First-principles data

IrCo2Ni (11-20) (space group P-6m2, #187), t_film = 6.5 Å
functional: LDA
DOS within ~0.2 eV of E_F: 1.723 states/eV per atom
spin polarisation near the Fermi level: -41.20 %
largest local magnetic moment (spin contribution): 1.851 μB

NbW4 (space group C2/m), (110) surface, 12.7 Å film
functional: SCAN+rVV10
DOS within ~0.2 eV of E_F: 0.619 states/eV per atom

Nb5Mo4Ru (space group P4/mmm, #123)
functional: r²SCAN
DOS within ~0.2 eV of E_F: 0.541 states/eV per atom

MgPtIn4 (100) (space group I4/mcm, #140), t_film = 6.9 Å
functional: HSE
remark: doubtful
DOS within ~0.2 eV of E_F: 0.374 states/eV per atom

NbRuAu (space group Cmcm), (100) surface, 7.6 Å film
functional: vdW-DF
DOS within ~0.2 eV of E_F: 0.910 states/eV per atom

Ir3Ga2Al (110) (space group P4/mmm, #123), t_film = 8.5 Å
functional: MS1
remark: doubtful
DOS within ~0.2 eV of E_F: 0.444 states/eV per atom

Zr3Rh2AuAl3 (10-10) (space group P-62m, #189), t_film = 18.8 Å
functional: r²SCAN
DOS within ~0.2 eV of E_F: 0.499 states/eV per atom

Pt3Te2 (space group R32)
functional: HSE
DOS within ~0.2 eV of E_F: 0.258 states/eV per atom

MgHf4N5 (space group I4/m, #87)
functional: r²SCAN+D3(BJ)-ATM
DOS within ~0.2 eV of E_F: 0.200 states/eV per atom

MnNiSTe (space group R3m, #160), ultrathin sheet, 2 ML
functional: r²SCAN
remark: doubtful
DOS within ~0.2 eV of E_F: 0.436 states/eV per atom
spin polarisation near the Fermi level: 38.45 %
largest local magnetic moment (spin contribution): 4.093 μB

Hf2Zr3Rh3 (space group Immm, #71)
functional: GGA-PBEsol
DOS within ~0.2 eV of E_F: 0.920 states/eV per atom

CoPt2 (001) (space group I4_1/amd, #141), t_film = 22.9 Å
functional: HSE
DOS within ~0.2 eV of E_F: 0.424 states/eV per atom
spin polarisation near the Fermi level: -12.28 %
largest local magnetic moment (spin contribution): 2.678 μB